Calculated properties

HISS run on Bi2Mn2Ca (space group P-3m1) (remark: not the ground state) finished: net magnetic moment = 2.00 μB per atom
DFT-PBEsol run on MgAu2SiSe2Te2 (space group C2), at the lattice parameters of Au2CdSiSe2Te2 (remark: without LO-TO splitting) finished: highest zone-center phonon frequency = 382 cm⁻¹
PBEsol on HSE06 bands+SOC run on SnSiO4 (space group Cmmm), biaxial ε∥ = +3%, (010) plane finished: electron mobility at 300 K (mean over directions) = 392.1 cm²/(V s), electron mobility at 300 K (in the strained plane, on average) = 412.4 cm²/(V s), electron mobility at 300 K (normal to the strained plane) = 351.6 cm²/(V s)
PET-OMAD-S (machine-learned potential) run on TiSi4C5 (space group I-4m2) finished: volume = 10.9 Å³ per atom